TbMg in Pm-3m; PBEsol, quasi-harmonic to first order; average αL (PBEsol, 300–1000 K): 16.1 ×10⁻⁶ K⁻¹; direction-averaged linear CTE at 300 K from PBEsol: 15.0 ×10⁻⁶ K⁻¹; average Grüneisen parameter at 300 K (PBEsol): 1.24; PBEsol thermal pressure coefficient at 300 K: 1.92 MPa/K
europium hafnium zirconium nitride EuHfZr2N4 in #160; PBEsol, quasi-harmonic to first order; average αL (PBEsol, 300–1000 K): 8.3 ×10⁻⁶ K⁻¹; direction-averaged linear CTE at 300 K from PBEsol: 7.2 ×10⁻⁶ K⁻¹; average Grüneisen parameter at 300 K (PBEsol): 1.74; PBEsol thermal pressure coefficient at 300 K: 4.71 MPa/K
MoTi4C4N in #166; PBEsol, quasi-harmonic to first order; average αL (PBEsol, 300–1000 K): 8.0 ×10⁻⁶ K⁻¹; direction-averaged linear CTE at 300 K from PBEsol: 6.4 ×10⁻⁶ K⁻¹; average Grüneisen parameter at 300 K (PBEsol): 1.83; PBEsol thermal pressure coefficient at 300 K: 5.52 MPa/K
zirconium lead arsenide Zr5Pb3As in #193; PBEsol, quasi-harmonic to first order; average αL (PBEsol, 300–1000 K): 10.3 ×10⁻⁶ K⁻¹; direction-averaged linear CTE at 300 K from PBEsol: 9.9 ×10⁻⁶ K⁻¹; average Grüneisen parameter at 300 K (PBEsol): 1.76; PBEsol thermal pressure coefficient at 300 K: 3.27 MPa/K
Zr3As2 in Pnma; PBEsol, quasi-harmonic to first order; average αL (PBEsol, 300–1000 K): 8.0 ×10⁻⁶ K⁻¹; direction-averaged linear CTE at 300 K from PBEsol: 7.6 ×10⁻⁶ K⁻¹; average Grüneisen parameter at 300 K (PBEsol): 1.53; PBEsol thermal pressure coefficient at 300 K: 3.07 MPa/K
CuThPO in #129; PBEsol, quasi-harmonic to first order; average αL (PBEsol, 300–1000 K): 10.4 ×10⁻⁶ K⁻¹; direction-averaged linear CTE at 300 K from PBEsol: 9.7 ×10⁻⁶ K⁻¹; average Grüneisen parameter at 300 K (PBEsol): 1.81
DyAs in Fm-3m; PBEsol, quasi-harmonic to first order; average αL (PBEsol, 300–1000 K): 10.0 ×10⁻⁶ K⁻¹; direction-averaged linear CTE at 300 K from PBEsol: 9.7 ×10⁻⁶ K⁻¹; average Grüneisen parameter at 300 K (PBEsol): 1.44
rock-salt terbium monoselenide in #225; PBEsol, quasi-harmonic to first order; average αL (PBEsol, 300–1000 K): 12.8 ×10⁻⁶ K⁻¹; direction-averaged linear CTE at 300 K from PBEsol: 12.3 ×10⁻⁶ K⁻¹; average Grüneisen parameter at 300 K (PBEsol): 1.88; PBEsol thermal pressure coefficient at 300 K: 3.27 MPa/K
cerium ruthenium carbide CeRuC2 in #63; PBEsol, quasi-harmonic to first order; average αL (PBEsol, 300–1000 K): 7.5 ×10⁻⁶ K⁻¹; direction-averaged linear CTE at 300 K from PBEsol: 6.3 ×10⁻⁶ K⁻¹; average Grüneisen parameter at 300 K (PBEsol): 1.34
praseodymium indium oxide Pr3InO in #221; PBEsol, quasi-harmonic to first order; average αL (PBEsol, 300–1000 K): 11.0 ×10⁻⁶ K⁻¹; direction-averaged linear CTE at 300 K from PBEsol: 10.3 ×10⁻⁶ K⁻¹; average Grüneisen parameter at 300 K (PBEsol): 1.50; PBEsol thermal pressure coefficient at 300 K: 2.41 MPa/K